Computed values

ordered Cd$_{0.4}$Hg$_{0.2}$Zn$_{0.4}$Se$_{0.8}$S$_{0.2}$ (Cm) by PBE => hole effective mass m$_{h}$* harmonically averaged over directions 0.113 m_0, E$_{mix}$ (ref. Cd$_{2}$HgZn$_{2}$S$_{5}$ and Cd$_{2}$HgZn$_{2}$Se$_{5}$, both Cm) 2.632 meV per atom
Sn$_{4}$Ge$_{2}$HfSiO$_{16}$ (Fmmm) by mBJ => hole effective mass m$_{h}$* harmonically averaged over directions 2.532 m_0